Computed values

Within PBEsol, CuSnO3 (copper stannate) (R-3) is found to have a volume of 11.3 Å³/atom.